Calculated properties

tetragonal In4As2PSb [P-42m, No. 111]
functional: LAK
energy of mixing from In4P3Sb and In4As3Sb in the P-43m structure: 2.188 meV/atom